Simulation summary

transition-state theory on rev-vdW-DF2//r2SCAN+rVV10 predicts that the reaction O-H* + RuCp2 → O-Ru(C5H5)* + CpH (RuCp2 = bis(cyclopentadienyl)ruthenium) at a full inhibitor layer of acetic acid (bound by AcOH + OH* → C2H3O2* + H2O; 3.4 per nm²) on amorphous SiO2 with 4.1 OH per nm² (1.45 nm² cell, gas at 10 Pa) (remark: not checked against measurements; an unconfirmed saddle; one patch of a glass that a learned potential made; the slab has a lower form; with estimated vibrations) has a Arrhenius activation energy of the reaction from the adsorbed state (250 °C) of 3.19 eV, a log10 of the rate constant of the reaction from the adsorbed state in s⁻¹ (250 °C) of -19.2, a log10 of the reverse rate constant in s⁻¹ (250 °C) of 5.6 and a log10 of the reaction probability per collision (250 °C) of -30.9.
r²SCAN predicts that bismuth-doped GaAs (F-43m) with a dopant concentration of 6.9×10²⁰ atoms/cm³ (3.12% of the arsenic replaced) (neutral dopants in a periodic supercell, undoped r2SCAN lattice parameters, without SOC) (remark: not checked against measurements) has a dopant scattering potential for electrons (rms matrix element times cell volume, between states 0.96 Å⁻¹ apart and 0.42 eV from the band edge) of 47 eV Å³.
B3LYP-D4/C-PCM with 12 explicit outer waters gives aqueous-phase [Ru(NH₂OH)(H₂O)₅]2+ (octahedral, singlet, ligand bound by 1 amine N, protonated at O on N; ligand, in any protonation state: hydroxylamine) a mean bond length from Ru to the ligand's amine N of 2.061 Å, a mean bond length from Ru to water of 2.158 Å, a number of hydrogen bonds donated to the outer waters of 9 and a number of hydrogen bonds accepted from the outer waters of 4.
r²SCAN gives an O atom (of a hydroxyl; neighbours Zn at 1.99 Å (which has 4 O), Zn at 2.04 Å (3 O), In at 2.40 Å (6 O); H at 0.995 Å; 1.0 Å from the defect) at interstitial H (charge -1; as a hydroxyl; nearest metals Zn at 2.4 Å, Zn at 2.4 Å, Zn at 2.5 Å, In at 2.8 Å and In at 2.9 Å) in amorphous InGaZnO_x (In/Ga/Zn molar ratio 3/1/2) (remark: such values missed their lab check; a learned potential made the glass; metals trap two of the electrons, and in HSE06 such forms are almost never as stable as charge +1) a quadrupole coupling C_Q of ¹⁷O of -4.24 MHz and a field-gradient asymmetry η of 0.32.
harmonic transition-state theory on RPBE//rev-vdW-DF2 predicts that the reaction cyclo[CH2CH2CH2CH2CH2CH2]* → cyclo[CH2CH2CH2CH2CH2CH]* + H* on Si-terminated TiSi(210) (axes b < c < a) has a log10 of the backward rate constant in s⁻¹ (300 °C, per site at unit coverages) of 8.3 and a log10 of the reaction probability per collision from the gas (300 °C) of -16.8.
PBE0-D3(BJ)//ωB97X-D3(BJ) predicts that the gas-phase ion-pair dissociation e⁻ + MoHF → MoH⁺ + F⁻ + e⁻ (remark: not checked against measurements) has a thermochemical threshold energy at 0 K of 9.38 eV.
GGA-PBEsol predicts that wurtzite AlN with Zn on 12.5% of the cation sites and Ge on 12.5% of the cation sites (stress-free, one quasi-random Al36Zn6Ge6N48 cell) (remark: the same calculation in r2SCAN+rVV10 missed its lab check) has an electromechanical coupling kt² of 4.8 %.
LDA on r2SCAN+rVV10 geometries gives a substrate-free film with 6 layers of cations cut parallel to (100) from a theta-phase Al₂O₃ crystal (C2/m) (11.8 × 2.9 × 5.6 Å cell setting, 2×1 lateral supercell, uptake of 5 H₂O per 33 Å² of each surface) (remark: not checked against measurements) an energy relative to the bulk α (corundum, R-3c) phase and free H2O at 0 K of -175.7 meV per cation and an energy of the crystal that it was cut from relative to the bulk α (corundum, R-3c) phase of 127.8 meV per cation.